Rh2CuAl [Fm-3m] by rev-vdW-DF2 → mean density of states in a window of roughly ±0.2 eV centred on EF 0.994 states/eV per atom, mean magnitude of the group velocity on the Fermi surface 3.440 10⁵ m/s
HfTa4C5 (tetratantalum hafnium pentacarbide) [I4/mmm] by DFT (PBEsol) → mean density of states in a window of roughly ±0.2 eV centred on EF 0.295 states/eV per atom, GH 225.8 GPa, VRH-averaged elastic modulus E 550.6 GPa, C11 610.5 GPa, C12 239.0 GPa, C13 125.5 GPa; vs measured: HfTa4C5 (Fm-3m): Young's modulus = 459 GPa (ceramic, hot-pressed, 6.6% porosity)